[DFT (PBE)] RuNiSi4 in R-3m: electronic density of states near the Fermi level (within about 0.2 eV) = 0.345 states/eV per atom
[PBE+D3(BJ)] TiSn2Se6 in C2/m, two-dimensional crystal, 1-layer-thick film: electronic density of states near the Fermi level (within about 0.2 eV) = 0.238 states/eV per atom
[r2SCAN meta-GGA] WC-type NbN, (11-20) surface, film thickness 8.8 Å: electronic density of states near the Fermi level (within about 0.2 eV) = 0.512 states/eV per atom
[AM05] bcc Fe in Im-3m, (001) surface, 8.4 Å film: electronic density of states near the Fermi level (within about 0.2 eV) = 1.311 states/eV per atom, DOS spin polarization near EF = -32.67 %, maximum atom-resolved spin moment = 3.091 μ_B
[rev-vdW-DF2] B2CTe in R3m, two-dimensional crystal, 1-layer-thick film: electronic density of states near the Fermi level (within about 0.2 eV) = 0.398 states/eV per atom
[DFT-LDA] TiAl4 in C2/m, (1 0 0) surface, film thickness 10.9 Å: electronic density of states near the Fermi level (within about 0.2 eV) = 0.509 states/eV per atom
[DFT (PBEsol)] CdCuSe2 in R3m, (11-20) surface, film thickness 4.0 Å: electronic density of states near the Fermi level (within about 0.2 eV) = 0.812 states/eV per atom
[DFT (PBEsol)] PbSi2Ge3 in Imm2: electronic density of states near the Fermi level (within about 0.2 eV) = 0.067 states/eV per atom
[DFT (PBE)] HfTiGeSi3 in C2, (1 0 0) surface, film thickness 8.7 Å (remark: doubtful): electronic density of states near the Fermi level (within about 0.2 eV) = 0.491 states/eV per atom
[DFT (PBE)] Pd5PtGe3 in Amm2, (0 1 0) surface, film thickness 5.8 Å: electronic density of states near the Fermi level (within about 0.2 eV) = 0.305 states/eV per atom
[DFT (PBEsol)] TaW in Cmmm: electronic density of states near the Fermi level (within about 0.2 eV) = 0.753 states/eV per atom, average band velocity magnitude at EF = 6.365 10⁵ m/s
[DFT (PBE)] W2Re in Fmmm, (0 0 1) surface, film thickness 6.6 Å: electronic density of states near the Fermi level (within about 0.2 eV) = 0.993 states/eV per atom
[WC] SeS in P4/mmm, (0 0 1) surface, film thickness 16.5 Å: electronic density of states near the Fermi level (within about 0.2 eV) = 0.453 states/eV per atom
[DFT-LDA] fluorite-type Al2Cu, (1 1 0) surface, film thickness 4.1 Å (remark: doubtful): electronic density of states near the Fermi level (within about 0.2 eV) = 0.415 states/eV per atom
[DFT (PBEsol)] C54 TiGe2: electronic density of states near the Fermi level (within about 0.2 eV) = 0.372 states/eV per atom
[DFT (PBEsol)] Ti2CN in Pmmn, (0 0 1) surface, film thickness 6.0 Å: electronic density of states near the Fermi level (within about 0.2 eV) = 0.631 states/eV per atom
[DFT-LDA] L12 ZrIr3 in Pm-3m: electronic density of states near the Fermi level (within about 0.2 eV) = 0.662 states/eV per atom, average band velocity magnitude at EF = 5.395 10⁵ m/s
[r2SCAN meta-GGA] B20 RhGe in P213, (001) surface, 4.9 Å film (remark: doubtful): electronic density of states near the Fermi level (within about 0.2 eV) = 0.333 states/eV per atom
[r2SCAN meta-GGA] Cu2TlTe2 in I4/mmm, (100) surface, 7.8 Å film: electronic density of states near the Fermi level (within about 0.2 eV) = 0.528 states/eV per atom
[DFT (PBE)] LaCu2Si2 in I4/mmm: electronic density of states near the Fermi level (within about 0.2 eV) = 0.283 states/eV per atom
[DFT (PBEsol)] Mo in Im-3m, (0 0 1) surface, film thickness 6.3 Å: electronic density of states near the Fermi level (within about 0.2 eV) = 1.444 states/eV per atom
[DFT-LDA] TiSi in Cmmm, (100) surface, 9.0 Å film: electronic density of states near the Fermi level (within about 0.2 eV) = 0.825 states/eV per atom
[DFT (PBE)] δ-Ni2Al3 in P-3m1, (10-10) surface, 10.5 Å film: electronic density of states near the Fermi level (within about 0.2 eV) = 0.431 states/eV per atom
[DFT (PBEsol)] TaNbC, (11-20) slab, thickness ~9 Å, V replacing the outermost Ta atoms: electronic density of states near the Fermi level (within about 0.2 eV) = 0.611 states/eV per atom, DOS spin polarization near EF = 24.38 %, maximum atom-resolved spin moment = 0.449 μ_B
[PBE+rVV10L] ordered Zr0.5Ti0.5Si2 in Pmmn, (0 1 0) surface, film thickness 7.2 Å: electronic density of states near the Fermi level (within about 0.2 eV) = 0.356 states/eV per atom
[PBE+D3] β-LiAg in Pm-3m: electronic density of states near the Fermi level (within about 0.2 eV) = 0.286 states/eV per atom
[DFT-LDA] Ca3GaAl2Sb in Imm2, (100) surface, 4.3 Å film: electronic density of states near the Fermi level (within about 0.2 eV) = 0.725 states/eV per atom
[DFT-LDA] NiCu3 in R-3m, (11-20) surface, film thickness 3.7 Å: electronic density of states near the Fermi level (within about 0.2 eV) = 0.823 states/eV per atom
[DFT (PBE)] delafossite PdCoO2 in R-3m, (11-20) surface, film thickness 5.7 Å: electronic density of states near the Fermi level (within about 0.2 eV) = 0.706 states/eV per atom
[AM05] CoNiSi2 in P21, (001) surface, 13.3 Å film: electronic density of states near the Fermi level (within about 0.2 eV) = 0.471 states/eV per atom
[DFT (PBEsol)] Ac in Fm-3m: electronic density of states near the Fermi level (within about 0.2 eV) = 1.922 states/eV per atom
[DFT (PBE)] HfTi2N3 in Immm, (0 0 1) surface, film thickness 18.3 Å: electronic density of states near the Fermi level (within about 0.2 eV) = 0.396 states/eV per atom